Computed values

## Si, B_Si-Ni_i pair, charge 0, spin 1/2, about Cs symmetry, nucleus: Si with 4 Si at 2.36 to 2.44 Å and 1 Ni at 2.44 Å, 2.44 Å from the atom with the most spin, mean of 2 alike
DD-PBE0 on HSE06 geometries results
remark: another electronic state than HSE06's; the isotropic part lacks core polarization
A_iso(²⁹Si): -5.40 MHz
silicon-29 dipolar hyperfine coupling constant (A∥ − A_iso)/2: -5.11 MHz

## 4H-SiC (P63mc), B on C's site next to Mg on Si's site, 4H polytype, charge 0, spin 1/2, on the hexagonal site of Si and the quasi-cubic site of C, about C1 symmetry, nucleus: Si with 4 C at 1.86 to 1.89 Å, 1.86 Å from the atom with the most spin, the lower in isotropic coupling's size of 2 such
r²SCAN on HSE06 geometries results
remark: this charge is never the stable one; the isotropic part lacks core polarization
A_iso(²⁹Si): 22.3 MHz
silicon-29 dipolar hyperfine coupling constant (A∥ − A_iso)/2: 0.49 MHz

## β-Si3N4 (P63/m), Hg on Si's site, charge +1, spin 3/2, about C1 symmetry, nucleus: Si with 4 N at 1.71 to 1.74 Å, 1.74 Å from the atom with the most spin, the lower in isotropic coupling's size of 2 such
PBEsol on HSE06 geometries results
remark: the ground state is unsure; the isotropic part lacks core polarization
A_iso(²⁹Si): 7.02 MHz
silicon-29 dipolar hyperfine coupling constant (A∥ − A_iso)/2: -0.22 MHz

## zircon-type HfO4Si, Si_Hf-Si_Hf pair, charge -1, spin 1/2, about C1 symmetry, nucleus: Si with 4 O at 1.67 to 2.07 Å, part of the defect and with the most spin
PBEsol on HSE06 geometries results
remark: this charge is never the stable one; the isotropic part lacks core polarization
A_iso(²⁹Si): -1579 MHz
silicon-29 dipolar hyperfine coupling constant (A∥ − A_iso)/2: -50.9 MHz